Calculated properties

With r²SCAN, we obtain for interstitial N in WSi2 [I4/mmm] a point-defect relaxation volume from a 225-site supercell calculation of 10.5 Å³, a nearest defect atom–Si distance of 1.76 Å and a net atomic charge of the N defect atom from Bader analysis of -2.20 e.
With HSE06 ΔSCF on r²SCAN+rVV10 geometries, we obtain for a C atom (in C5H3F6O2; bonded to 2 C and O) of reacted hexafluoroacetylacetone (enol) (turned into C5H3F6O2 (with H from the slab, on Si)) on Si$_{0.5}$Ge$_{0.5}$(100)-(2×1):H with one H per dimer atom (θ = 0.82 nm⁻²) (remark: not checked against measurements; one random arrangement of the alloy; other products may be lower) a C 1s core-level shift (CLS) with respect to the C atom of the free Hhfac molecule that is bonded to O and 2 C and lies 1.31, 1.36 and 1.52 Å from its heavy neighbours of -2.76 eV.
Calculations on an F atom (bonded to Al and Ru of the surface) of reacted XeF2 (split into Xe (on Ru), F (on Al) and F (on Al and Ru)) on clean RuAl(110) surface (θ = 1.00 nm⁻²) with RPBE ΔSCF on r²SCAN+rVV10 geometries (remark: not checked against measurements; other products may be lower) yield a F 1s core-electron binding energy shift (ΔCEBE) relative to F bound to Xe in an isolated XeF$_{2}$ molecule once the adsorbate-free substrate's work function is added of -2.66 eV.
With DD-PBE0 on r²SCAN geometries, we obtain for an extra Ru atom in fluorosilicate glass (SiOF) with 7% F (charge 0, mean over cells' lowest sites) (remark: not checked against measurements; the glass is a bond-switching model) an E$_{sol}$ (ref. free Ru atom) of -0.01 eV.
With CCSD(T)//ωB97X-D3(BJ), we obtain for the F-loss channel forming IrCl⁻ in DEA to gaseous IrFCl (remark: not checked against measurements; a ground state's spin is unsure) a thermochemical reaction threshold ΔE(0 K) of 2.69 eV.
With CCSD(T)//ωB97X-D3(BJ), we obtain for the polar dissociation of an isolated IrHF molecule to IrF⁺ and H⁻ by electron impact (remark: not checked against measurements; a ground state's spin is unsure) a thermochemical reaction threshold ΔE(0 K) of 11.59 eV.
Calculations on Cr on Ta's site at the stacking fault on (0001) in TaSi2 [P6222] (with a shift of 1/6[2-1-10]) with r²SCAN yield a Bader charge of Cr at the site nearest the fault plane of 0.58 e, a distance between chromium and its closest atom, for Cr on the site nearest the fault plane of 2.562 Å, a chromium Bader net charge away from the fault (bulk-like site) of 0.62 e, a Cr nearest-neighbour distance far from the fault plane of 2.539 Å and a ΔV$_{rel}$ at a site remote from the fault plane of -5.8 Å³.
With r²SCAN+rVV10, we obtain for the band of the N-C stretch of CH3 bonded to N (mixed with the C-C stretch of CH3 bonded to C; skeletal bend at Hf bonded to three N and O; the lower in wavenumber of 2 such; one mode per cell) at the reacting site after the step O-H* + Hf(NEtMe)4 → O-Hf(NEtMe)3* + HNEtMe on Ge(100)-(2×1) with coadsorbed OH and H (one pair per dimer, all OH along one edge of the dimer row) (slab model with a cell area of 1.3 nm²) (remark: not checked against measurements; this method's intensities are noisy on Si and Ge, and weak ones by twofold or more; the product may have lower forms) an out-of-plane IR intensity per cell of 3.3 km/mol.
Calculations on Sn$_{\mathrm{i}}$ diffusion in zirconium(III) nitride [Fm$\bar{3}$m] with PBEsol on r²SCAN geometries (remark: not checked against measurements) yield a 3D migration barrier of 3.01 eV, a transition-state solution energy of Sn, highest saddle, vs. elemental bulk Sn of 15.33 eV, an energy cost of the true interstitial over the most stable form, where it replaces a host atom on its site of 2.64 eV and a migration barrier for purely interstitial diffusion, without occupying a host lattice site of 0.39 eV.
With RPBE//rev-vdW-DF2, we obtain for the reaction CHNH* → CH* + NH* on N/Ti-terminated TiN(100) a forward activation barrier from the adsorbed reactant of 1.81 eV.
Calculations on the reaction La* + 3 F* + Zn(C2H5)2(g) → La vacancy + LaF2(C2H5)(g) + ZnF(C2H5)(g) at a top La atom (originally bonded to 9 F) on LaF$_{3}$ (0001) (in-plane supercell area: 1.33 nm2) with RPBE//r²SCAN+rVV10 (remark: r2SCAN+rVV10 missed its lab check on which materials etch) yield a total reaction energy per atom removed of 4.55 eV.
Calculations on gaseous Au(C11H20N2)(Me) (C11H20N2 has SMILES CC(C)(C)n1[c-][n+](C(C)(C)C)cc1) (from the crystal with space group P21/c, 8 formula units per primitive cell) with rev-vdW-DF2 yield a net dipole moment of 6.69 D and an Au-C bond length (avg.) of 2.063 Å.
With PBEsol, we obtain for the (001) twin boundary in monoclinic ZrO$_{2}$ (remark: not checked against measurements; may depend on the cell's size) an interfacial energy of the grain boundary of 0.442 J/m².
With r²SCAN ΔSCF on r²SCAN+rVV10 geometries, we obtain for a surface Si atom (bonded to 3 Si, and to S of the adsorbate; 0.5 Å below the adsorbate-free surface's top heavy atom) beside intact adsorbed EtSH on clean Si(100)-p(2×2) with buckled dimers (θ = 0.85 nm⁻²) (remark: its lab check passed, but had no case like this; at best metastable, as a reacted form is lower) a Si 2p3/2 binding energy (referenced to the vacuum level of the adsorbate-free surface, calibrated to one measured line) of 104.86 eV, a XPS chemical shift of Si 2p3/2 from the substrate component of 0.61 eV, an initial-state contribution to the Si 2p3/2 core-level shift relative to the substrate peak of 0.54 eV and a final-state relaxation term in BE(Si 2p3/2) − BE(substrate Si 2p3/2) of 0.07 eV.
Calculations on a vacancy on the O sublattice next to a P atom occupying a Si lattice site in low quartz (silicon(IV) oxide) (net spin moment: 0 μB for charge +1, 1 μB for charge 0, metastable defect configuration for charge 0) with HSE06 (remark: from an extrapolated curve; such barriers missed their lab check, and real ones can be far lower) yield a classical electron capture barrier at charge +1 from the configuration coordinate diagram of 0.00 eV, a nonradiative electron capture barrier in the Marcus approximation, charge state +1 before capture of 0.00 eV and a Marcus hole-capture barrier, q = 0 of 1.24 eV.
Calculations on ZrO$_{2}$ with the monoclinic P21/c structure and dual cation substitution by La (12.5%) and Ta (12.5%) (zero stress, one Zr$_{24}$La$_{4}$Ta$_{4}$O$_{64}$ special quasirandom structure (SQS)) with r²SCAN+rVV10 yield an ECN of O of 3.2 and an average length of bonds to O of 2.143 Å.
With ωB97M(2)//PBE0-D3(BJ), we obtain for the gas-phase reaction ZnH(SH) → Zn + H2S (remark: not checked against measurements) a H$_{TS}$ − H$_{reactants}$ at 298 K, single step of 288.5 kJ/mol.
With RPBE//r²SCAN+rVV10, we obtain for the reaction CH3Cl(g) → CH3* + Cl* (dissociative adsorption) at two neighbouring top atoms (bare Si and bare Si) on otherwise H-covered 4H-SiC(0001) (0.98 nm² cell) (remark: r2SCAN+rVV10 missed its lab check on barriers; a spin crossing wasn't calculated) a forward reaction barrier from the adsorbed state of 0.14 eV, a reverse barrier of 4.22 eV and an overall activation energy, largest rise from any state to a later one of 0.38 eV.
Calculations on N on O's site in amorphous In-Ga-Zn oxide (In:Ga:Zn = 1:1:2) (at an O site originally bonded to Ga at 1.84 Å, Ga at 1.88 Å, Zn at 1.97 Å) with HSE06 (relaxed in HSE06) (remark: a learned potential made the glass; not checked against measurements, and a related check on crystals missed; one site in one model; includes a lasting rearrangement of the glass) yield an effective correlation energy U of -0.16 eV.
With HSE06 on r²SCAN geometries, we obtain for an O atom (bonded to 1 In, 2 Ga and 1 Zn; 2.59 Å from the defect) at interstitial H (charge -1; as H on metal; nearest metals Zn at 1.6 Å, Zn at 1.7 Å, In at 3.2 Å, In at 3.2 Å and Ga at 3.3 Å) in amorphous InGaZnO4 (remark: such values missed their lab check; a learned potential made the glass; usually not the lowest form at this charge) an electric quadrupole coupling constant C_Q of the O-17 nucleus of -1.97 MHz.
Calculations on an Ir atom occupying a Si lattice site in beta-trisilicon tetranitride (M$_{tot}$ = 2 μ_B at q = -1, M$_{tot}$ = 1 μ_B at q = -2) with r²SCAN (remark: the spin is unsure) yield a ΔQ (-1/-2) of 4.52 amu^½ Å and a largest atom displacement on changing charge state, -1/-2 of 0.36 Å.
Calculations on Rh(CH$_{2}$CHCH$_{2}$)$_{3}$* dissociation to Rh(CH$_{2}$CHCH$_{2}$)$_{2}$(CH$_{2}$CHCH)* + H* on NH/Rh(111) with 5.7 NH species/nm² (periodic surface cell of 1.57 square nanometres) with rev-vdW-DF2 (remark: this method missed its lab check on clean surfaces' barriers; the barrier may be too low, as DFT didn't follow the whole path; any barrier to entering the layer is left out; DFT didn't follow the whole path) yield an E$_{TS}$ − E(gas-phase reactant) of 0.19 eV.
With ωB97X-D3(BJ), we obtain for the gas-phase reaction Si(CH3)2(N(CH3)2)2 + SiH(NH2)3 → SiH(CH3)2(N(CH3)2) + Si(NH2)3(N(CH3)2) (second reactant: a molecular model of a hydride on nitride; surface modeled: silicon nitride) a length of the newly formed Si–H bond in the first product of 1.49 Å, a Si-H Mayer BO (bond formed, product 1) of 0.94, a Hirshfeld atomic charge of silicon in product 1 of 0.39 e, a length of the newly formed Si–N bond in the second product of 1.72 Å, a MBO(Si–N) for the new bond in the second product of 1.11 and a q(Si) (Hirshfeld, second product) of 0.47 e.
With rev-vdW-DF2, we obtain for acac ligand loss from Al(acac)Cl* to form AlCl* + acac* on the Al/Co-terminated (110) surface of CoAl (acac: acetylacetonate) (remark: DFT didn't follow the whole path) an Al-O bond length in the transition state (breaking bond) of 3.02 Å, an imaginary frequency of the transition state (magnitude, rigid slab) of 16 1/cm, a net Bader charge of the adsorbate at the transition state of -1.05 e and a ΔE$_{ZPE}$‡ for the forward reaction of -0.03 eV.